Simulation summary

gas-phase dissociative ionization e⁻ + WF5(SMe) → WF4(SMe) + F⁺ + 2 e⁻; PBE0-D3(BJ)//ωB97X-D3(BJ) (remark: not checked against measurements); thermochemical reaction threshold ΔE(0 K) 21.51 eV